First-principles data

According to r2SCAN+rVV10, the reaction Hf(NMe2)4 → C8H23HfN4* + H* (by C-H scission; Hf(NMe2)4 = tetrakis(dimethylamido)hafnium) at a full inhibitor layer of 3-hexyne (bound by hexyne → C6H9* + ½ H2; 3.3 per nm²), less one molecule per cell, on Mo(110) (clean surface) (1.54 nm² cell) has a reacting C-H distance at the transition state of 1.58 Å, a reacting H-Mo distance at the transition state of 1.82 Å and a reacting C-Mo distance at the transition state of 2.29 Å.
According to r2SCAN+rVV10, the reaction Ru(dmbd)(CO)3 → C9H9O3Ru* + H* (by C-H scission; Ru(dmbd)(CO)3 = tricarbonyl(2,3-dimethylbutadiene)ruthenium) at a full inhibitor layer of acetylacetone (enol) (bound by Hacac → C5H7O2* + ½ H2; 2.5 per nm²) on Ru(0001) (clean surface) (1.57 nm² cell) (remark: an unconfirmed saddle; its electronic state is in doubt) has a reacting C-H distance at the transition state of 1.95 Å, a reacting H-Ru distance at the transition state of 1.78 Å and a reacting C-Ru distance at the transition state of 3.71 Å.